LiNbO3 (lithium niobate) (No. 161), LiNbO3-type structure, in hydrostatic tension by r²SCAN => d(Li–O) of the most stretched bond at mean linear strain ε = 0% 2.049 Å, d(Li–O) of the most stretched bond at mean linear strain ε = 0.8% 2.089 Å, d(Li–O) of the most stretched bond at mean linear strain ε = 2% 2.158 Å, d(Li–O) of the most stretched bond at mean linear strain ε = 4% 2.320 Å
gaseous MoCl(OH)⁻, sextet, anion of: chloro(hydroxo)molybdenum by PBE0-D3(BJ)//ωB97X-D3(BJ) => E_elec(S = 3/2) − E_elec(S = 5/2) 0.60 eV
amorphous In-Zn-O with In:Zn = 1:2, O atom (bonded to 2 In and 1 Zn; 3.52 Å from the defect) at an O vacancy holding two H (charge 0; as two H on metals; the missing O was bonded to 2 In and 2 Zn; nearest metals Zn at 1.9 Å, In at 2.1 Å, In at 2.2 Å, Zn at 3.0 Å and Zn at 3.3 Å) by LAK on r²SCAN geometries (remark: such values missed their lab check; a learned potential made the glass) => ¹⁷O C_Q 3.91 MHz
the intrinsic stacking fault on (111) in a random fcc Al0.667Zn0.333 alloy, without segregation by PBEsol on r²SCAN geometries (remark: the same calculation in r2SCAN missed its lab check) => fault energy γ 170 mJ/m²
CuAl2 (I4/mcm), Pt on Cu's site, rich limits set by the pure elements or spontaneous vacancies, ignoring other compounds by PBEsol on r²SCAN geometries (remark: not checked against measurements) => dissolution energy of Pt from bulk Pt (Cu-rich) -1.67 eV, dissolution energy of Pt from bulk Pt (Al-rich) -2.19 eV
N vacancy with added O near the interface of pseudomorphic Al0.25Ga0.75N on GaN(0001), 1.6 Å into the GaN from interface 1, the Ga face, (0001), of GaN against Al0.25Ga0.75N by HSE (remark: one site in one model; not checked against measurements) => energy released on binding a free O atom, with the defect in charge state +1 both before and after 7.86 eV, binding energy with respect to free atomic oxygen (positive if favorable) for a Fermi level at the GaN valence band edge 6.95 eV, O binding energy E_b (free-atom reference, positive if bound, E_F at GaN midgap) 7.86 eV, energy cost of removing the bound O as a free atom with E_F at the conduction band edge of GaN 7.67 eV
4H hexagonal SmAlO3, stress-free by r²SCAN+rVV10 (remark: not checked against measurements; the 4H hexagonal cell's phonons weren't tested) => energy difference ΔE relative to the perovskite structure 527.0 meV per formula unit
gas-phase ion-pair formation e⁻ + GeMe3(tBu) → GeMe2(tBu)⁺ + CH3⁻ + e⁻ by ωB97M-V//ωB97X-D3(BJ) (remark: not checked against measurements) => thermochemical threshold at 0 K 9.48 eV
freestanding (001)-oriented ZrO2 thin film 6 cation layers thick, cut from the ferroelectric orthorhombic Pca2_1 phase, polar axis c, 1×2 cell, with 3 × (F⁻ added on the positive face and O replaced by F on the negative face) per 53 Å² cell by r²SCAN+rVV10 (remark: not checked against measurements) => mean bond distance from O to its 4 nearest-neighbor cations at the surface the polarization points toward 2.22 Å, mean net Bader charge of O coordinated to 4 metal atoms at the positive polar face -1.36 e
Be and Ti co-doped wurtzite GaN (16.7% and 16.7% of cation sites, respectively), stress-free, one quasi-random Ga32Be8Ti8N48 cell, single domain by HSE (remark: the same calculation in r2SCAN+rVV10 missed its lab check) => piezoelectric modulus d33 4.7 pm/V, piezoelectric modulus d31 -1.6 pm/V, piezoelectric modulus d15 -0.9 pm/V, d33,f piezo coefficient of a clamped thin film (c-axis direction) 3.60 pm/V
aqueous conversion of [La(C6H4O2)(H2O)7]⁺ (capped square antiprismatic, singlet, ligand bound by 2 phenolic O) to [La(C6H4O2)(H2O)5]⁺ (capped octahedral, singlet, ligand bound by 2 phenolic O), balanced by liquid water; ligand, in any protonation state: catecholate by LC-ωPBE-D3(BJ)/SMD//B3LYP-D4 with no outer waters (remark: not checked against measurements) => standard Gibbs energy difference (products − reactants) at 25 °C -6.6 kJ/mol
clean (0001) surface of cobalt, reaction Hf(NMe2)4 → C8H23HfN4* + H* (by C-H scission; Hf(NMe2)4 = tetrakis(dimethylamido)hafnium) at a full inhibitor layer of acetic acid (bound by AcOH → C2H3O2* + ½ H2; 6.8 per nm²), less one molecule per cell,, 1.47 nm² cell, gas at 10 Pa by transition-state theory on r²SCAN+rVV10 (remark: not checked against measurements; a product has no bond to the surface, and might desorb; an unconfirmed saddle; with estimated vibrations) => common logarithm of the rate coefficient for the reverse process (per second) at 250 °C 9.0
amorphous InGaZnO4 generated with a cooling rate of 3 K/ps, O atom (bonded to 1 In and 2 Ga; to 1 In, 1 Ga and 2 Zn without the defect; 2.53 Å from the defect) at interstitial H (charge -1; as a hydroxyl; nearest metals Ga at 2.4 Å, In at 2.4 Å, Zn at 2.4 Å, In at 2.7 Å and Ga at 3.4 Å) by r²SCAN (remark: such values missed their lab check; a learned potential made the glass; metals trap two of the electrons, and in HSE06 such forms are almost never as stable as charge +1; includes a lasting rearrangement of the glass) => ¹⁷O C_Q 5.25 MHz, asymmetry η_Q of the quadrupole coupling tensor 0.52
gas-phase dissociative electron attachment e⁻ + VO(OiPr) → VO + OiPr⁻ by B2GP-PLYP-D3(BJ)//ωB97X-D3(BJ) (remark: not checked against measurements) => thermochemical threshold at 0 K 2.31 eV
pyrite-type palladium diantimonide, r2SCAN structure by r²SCAN+SOC => ballistic conductance per unit area across the (001) plane 0.223 ×10¹⁵ S/m², ballistic conductance per unit area across the (110) plane 0.224 ×10¹⁵ S/m², ballistic conductance per unit area across the (111) plane 0.226 ×10¹⁵ S/m²
clean Si(001)-(2×1) surface with Ge as the topmost atomic layer, reaction As (adatom) + Ge (top layer) → As (top layer) + Ge (adatom) (an adatom's exchange into the top layer), 2.36 nm² cell by rev-vdW-DF2//r²SCAN+rVV10 (remark: not checked against measurements) => activation energy 0.57 eV, backward reaction barrier 0.89 eV
wurtzite AlN with O on 6.25% of the anion sites and compensating vacancies on 2.08% of the cation sites, stress-free, Al47N45O3 cell, single domain by r²SCAN (remark: not checked against measurements) => piezoelectric constant e33 1.43 C/m², piezoelectric constant e31 -0.62 C/m², piezoelectric constant e15 -0.31 C/m², e31,f piezoelectric coefficient of a substrate-clamped film -1.03 C/m²
substitutional N atom in the top layer of Cu(111), N relaxes off the site by rev-vdW-DF2 (remark: this method missed its lab check on pure metals) => substitutional impurity formation energy (μ_N set by gaseous NH3 minus 3/2 H2, μ_Cu by bulk solid Cu) 2.79 eV, solute segregation energy (zero at the corresponding site 4.1 Å deep, negative where this site is more stable) -0.66 eV
Y,Ce-codoped polar orthorhombic (Pca2_1) Hf0.5Zr0.5O2 with Y on 12.5% and Ce on 6.25% of the cation sites and compensating vacancies on 3.12% of the O sites, stress-free, one quasi-random Hf13Zr13Y4Ce2O62 cell, single domain, axis 1 the long one and 3 along the polarization as counted from fluorite by GGA-PBEsol (remark: not checked against measurements; the polar phase is strongly distorted; a more distorted form of the stress-free polar phase is lower; functionals disagree widely) => piezoelectric constant e33 -0.37 C/m²
isolated system of one neutral potassium atom and one neutral palladium atom, lowest electronic state found, head-on collision, by centre-of-mass energy by scalar-relativistic MP2 (remark: not checked against measurements) => r_min at 1 eV 1.872 Å, r_min at 3 eV 1.728 Å, r_min at 10 eV 1.523 Å, r_min at 30 eV 1.299 Å, r_min at 100 eV 1.032 Å, r_min at 300 eV 0.807 Å
H-terminated Si(110) (one H per surface Si atom), etch step (*Si)(*SiH)2SiF + HF(g) + NH3(g) → (*Si)(*SiH)SiF2 + *SiH2 + NH3(g) (HF breaking the Si-Si chain bond, with NH3 as the proton's relay), 1.25 nm² cell by HSE06-D3(BJ)//r²SCAN+rVV10 with a CCSD(T) cluster correction (remark: r2SCAN+rVV10 missed its lab check on barriers) => E_act (adsorbed reactants → TS) 1.60 eV, E(TS) − E(separated reactants) 0.78 eV, energy barrier for the back reaction from the adsorbed product complex 1.29 eV
gas-phase silyl group transfer between Al(CH3)2Cl and SiH2Cl2 producing Al(SiHCl2)(CH3)Cl and CH4 by ωB97M-V//ωB97X-D3(BJ) (remark: not checked against measurements) => enthalpy of activation at 298 K (singlet pathway, from separated reactants) 148.4 kJ/mol
single Ir adatom on the Mo(110) surface by r²SCAN+rVV10 => d_min(adatom–Mo) at the saddle point of the lowest-energy hopping path 2.37 Å, h_TS of the easiest hop (zero at the clean surface's outermost atom) 1.84 Å, Bader charge at the transition state for the most favourable hop -0.84 e, unsigned Hirshfeld spin moment of the adatom in the transition state for the easiest hop 0.00 Bohr magnetons
isolated system of one neutral arsenic atom and one neutral hafnium atom, lowest electronic state found, head-on collision, by centre-of-mass energy by scalar-relativistic r²SCAN (remark: not checked against measurements; lacks spin-orbit coupling, which matters here) => r_min at 1 eV 1.831 Å, r_min at 3 eV 1.764 Å, r_min at 10 eV 1.616 Å, r_min at 30 eV 1.403 Å, r_min at 100 eV 1.132 Å